Calculated properties

We ran r²SCAN on HgZnS2 (space group #186) (+2.25% uniaxial strain along [1-100]) and found that its lattice constant a is 4.032 Å, its lattice constant c is 26.36 Å, its density is 6.005 g/cm³, its mean distance to the nearest neighbour is 2.391 Å, its shortest distance from S to its first shell of neighbours is 2.315 Å and its longest distance from S to its first shell of neighbours is 2.548 Å.

We ran PW91 on Na3LiBr4 (space group #215) and found that its energy of formation is -1.63 eV per atom.

We ran GGA-PBEsol on Mg3ZnO4 (space group #123) (at 2.5 GPa) and found that its change in volume is -1.440 %.

We ran LDA on Na2HgO2 (space group #139) (+1.6% biaxial strain in the (001) plane) and found that its calculated band gap is 1.60 eV.

We ran GGA-PBEsol on TiNbCN (space group R3m) (on the lattice of ZrNbCN) and found that its resistivity times mean free path, ρλ (in the basal plane) is 7.688 10⁻¹⁶ Ω m² and its resistivity times mean free path, ρλ (along c) is 14.71 10⁻¹⁶ Ω m².

When LaYC2I2 (space group #8) (+3.6% biaxial strain in the (001) plane) is calculated with PBE+D3(BJ), the density of states within about 0.2 eV of the Fermi level is 0.315 states/eV per atom, the energy relative to the unstrained cell is 14.67 meV/atom and the mean in-plane stress, positive in tension is 2.650 GPa.

When cubic PbHfO3 (space group Pm-3m) (at 5 GPa) is calculated with GGA-PBE, the bulk modulus is 187 GPa. When PbHfO3 (orthorhombic perovskite, Pbam) at ambient pressure is measured, the bulk modulus is 142 GPa.

When SnO2 (space group #180) is calculated with r²SCAN (remark: doubtful), the hole mass (harmonic mean over directions) is 6.458 m_e.

When CoAgCu2 (space group #191) is calculated with GGA-PBEsol, the net moment is 0.44 μB per atom.

When Pb2Sn2S3Te (space group #47) is calculated with GGA-PBE, the energy of formation is -0.39 eV per atom.

We ran GGA-PBEsol on an isolated sheet of SnCdSSe (-1.6% biaxial strain in its plane) and found that its mean distance to the nearest neighbour is 2.566 Å, its height between the outermost atoms is 2.739 Å, its shortest distance from Cd to its first shell of neighbours is 2.501 Å and its longest distance from Cd to its first shell of neighbours is 2.601 Å.

We ran GGA-PBE on CoSn2Si (space group #64) and found that its calculated gap between filled and empty bands at the mesh's k-points, which can be wider than the band gap (0 if under 0.1 eV) is 0.00 eV.

We ran GGA-PBEsol on BaSrNb4O12 (space group #10) and found that its volume is 14.8 Å³ per atom.

We ran GGA-PBE on wurtzite AlN (at 2.5 GPa) and found that its calculated band gap is 4.29 eV. In the lab, AlN (2H, P63mc) at ambient pressure shows a band gap of 6.2 eV (direct).

We ran r²SCAN+D3(BJ) on K2SrH2I2 (space group P4/mmm) (at 4 GPa) and found that its calculated band gap is 3.33 eV.

When Cu2GaAlO4 (space group #164) is calculated with GGA-PBE, the energy of formation is -1.69 eV per atom.

We ran PBE+D3(BJ) on In2PI (space group #160) (on the lattice of In2PBr) (remark: doubtful) and found that its mean electron mass is 0.30 electron masses.

When CrPdOSe (space group #6) is calculated with GGA-PBEsol (remark: doubtful: it includes the strain energy of another functional's geometry), the energy of formation is -0.65 eV per atom.

When Mg4GeSiO8 (space group #156) (+3% biaxial strain in the (0001) plane, other dimensions held) is calculated with LDA, the calculated smallest direct gap is 3.662 eV.

We ran r²SCAN on Zn6SSe5 (space group #146) and found that its mean electron mass is 0.14 electron masses.

We ran LDA on ZrC (space group F-43m) (on the lattice of SnC) and found that its calculated band gap is 0.36 eV.

We ran GGA-PBEsol on spinel MgIn2O4 and found that its volume is 12.8 Å³ per atom.

When TaVSe5 (space group #107) is calculated with SevenNet-0 (machine-learned potential), the volume is 38.5 Å³ per atom.

When Fe4Ni (space group C2/m) (+1.5% biaxial strain in the (100) plane) is calculated with PET-OMat-S (machine-learned potential), the volume is 11.8 Å³ per atom.